DFT results

The (110) surface of TaNbMoMn (F-43m) (6.6 Å film) was studied in PBEsol, where its γ_surf equals 3.0 J/m^2.
The (100) surface of SrAl2TiO6 (C2/c) (7.8 Å film) was studied in HSE06 (remark: doubtful: it includes the strain energy of another functional's geometry), where its γ_surf equals 0.5 J/m^2.